Simulation summary

Compound; System; Method; Remark; Result
Hf segregant at the Ti-terminated Cu(111)/TiN(111) coincidence interface; A = 0.66 nm² per solute, coincidence lattice of 4:3 surface meshes, azimuthal rotation 30°, TiN strained by -2.4% and -2.4%; r2SCAN meta-GGA; "not checked against measurements; an idealized interface, with no sites tried inside the TiN; the conductor would break within itself first"; ΔE_seg (free surface) for a solute moving from a bulk Cu substitutional site onto the TiN fracture surface, negative if bound 0.96 eV
Ir at the Cu(111)/bcc Ta(110) coincidence interface; one impurity atom per 0.78 nm², near-coincidence match of 14:10 surface cells, in-plane rotation 10.2°, misfit accommodated by straining the tantalum 3.1% and -2.7%; r2SCAN meta-GGA; "not checked against measurements; an idealized interface, with no sites tried inside the Ta; the conductor would break within itself first"; energy of segregation to the free tantalum fracture surface from substitutional solution in bulk copper (negative when exothermic) -1.25 eV
interfacial Hf in the Cu(111)/Ta-TaN(0001) coincidence interface (Ta-terminated TaN, WC structure type); A = 0.66 nm² per solute, coincidence lattice of 4:3 surface meshes, azimuthal rotation 30°, TaN strained by -0.6% and -0.6%; r2SCAN meta-GGA; "not checked against measurements; an idealized interface, with no sites tried inside the TaN; the host has moments that may be an artifact; the conductor would break within itself first"; ΔE_seg (free surface) for a solute moving from a bulk Cu substitutional site onto the TaN fracture surface, negative if bound 0.07 eV